Simulation summary

With DFT-HSE06, we obtain for SrMoS4 (space group I41/amd) ((001) biaxial strain, ε = +4.5%) an out-of-plane strain normal to (001) of -1.567 %.

Calculations on Lu4CuIn3 (space group P4/mmm) (+2.4% biaxial strain in the (001) plane) with DFT-r2SCAN yield an out-of-plane strain normal to (001) of -3.125 %.

Calculations on BaPdGa6 (space group P4/mmm) ((001) biaxial strain, ε = -1%) with DFT-r2SCAN yield an out-of-plane strain normal to (001) of 0.774 %.

Calculations on PuSe2 (space group P4/nmm) ((001) biaxial strain, ε = +1.5%) with DFT-PBEsol yield an out-of-plane strain normal to (001) of -0.976 %.